With LAK on r2SCAN geometries, we obtain for a Ga atom (with a share of the trapped electrons; neighbours O at 1.80 and 1.93 Å; nearest metal In at 2.66 Å; 1.65 Å from the defect) at an O vacancy holding one H (charge -1; as H on metal; the missing O was bonded to 1 In and 2 Ga; nearest metals Ga at 1.6 Å, Ga at 1.8 Å, In at 2.3 Å, Zn at 3.2 Å and Zn at 3.2 Å) in low-density a-InGaZnO$_{4}$ model with ρ = 4.75 g·cm⁻³ (remark: such values missed their lab check; a learned potential made the glass; metals trap two of the electrons, and in HSE06 such forms are almost never as stable as charge +1) a ⁷¹Ga QCC (C_Q) of 52.7 MHz and an electric field gradient asymmetry parameter of 0.71.